crystal  symmetry  case  method  remark  result
trigonal Ca6RhPt  P-31c  neutral vacant platinum site, calculated in a cell of 32 atoms  r²SCAN  -  mean radial shift ⟨Δr⟩ of the defect's first neighbours (negative if inward) 0.017 Å; greatest distance moved by any host atom 0.066 Å
monoclinic Rb8SeSTe2  P2/m  -  HLE17  doubtful  hole eff. mass (directional harmonic avg.) 3.864 m₀
pyrochlore In2Si2O7  -  -  M06-SX  -  computed widest DOS gap near the Fermi level E_F 4.270 eV; computed energy gap between occupied and unoccupied states 4.270 eV
monoclinic Ru3Co3Ni2Al4 (100)  P2/m  6.1 Å thick  r²SCAN  doubtful  workfunction 4.86 eV
tetragonal Zr2Pt3PdSi4  P-4m2  neutral palladium self-interstitial, 40-atom supercell, referenced to the pure elements  r²SCAN+rVV10  -  formation energy 2.32 eV
monoclinic FePd4Ni7  P2/m  -  PBEsol  -  volumetric mass density 10.28 g/cm^3; mean distance to the closest neighbouring atom 2.485 Å; lattice parameter a 5.169 Å; b lattice parameter 3.609 Å; c lattice constant 8.111 Å; lattice angle β of the conventional cell 107.8 °
trigonal GeBrAt  P3m1  neutral vacant astatine site, calculated in a cell of 27 atoms  HSE06  -  computed widest DOS gap near the Fermi level E_F 1.345 eV; computed energy gap between occupied and unoccupied states 0.209 eV; largest atomic spin magnetic moment 0.116 μ_B
L21 GdCu2In (110)  -  9.3 Å thick  PBEsol+SOC  -  surface energy 1.31 J/m²
Zn6SSe5  Pmm2  In substituting for Zn (site 3 of 4), 1 in 24  MS1  doubtful: it includes the strain energy of another functional's geometry  substitution energy 1.64 eV
orthorhombic Bi2SbTe4  Imma  -  MACE-MPA-0 (machine-learned potential)  -  atomic volume 35.8 Å³/atom
hexagonal TiRh3  P63/mmc  iron substituting for rhodium, 1 of 18 replaced  r²SCAN+rVV10  -  D(E) averaged from about 0.4 eV below to about 0.4 eV above E_F 0.787 states/eV per atom; spin polarisation of the electronic states near the Fermi level 0.60 %; total magnetization of the cell 3.524 μ_B; largest atomic spin magnetic moment 3.229 μ_B
rhombohedral Al5P2As2Sb (11-20)  R3m  8.0 Å thick  HSE06  -  ionization potential (IP) 5.59 eV